Simulation summary

With DFT (PBEsol), we obtain for BaNaBO3 in C2/m an average nearest-neighbor distance around Ba (CN = 17) of 3.023 angstrom.